DFT results

r2SCAN+rVV10 predicts that PbSb2O6-type calcium metaantimonate in P-31m, no. 162 has a ρ of 5.30 g/cc and an E_coh of 4.90 eV per atom.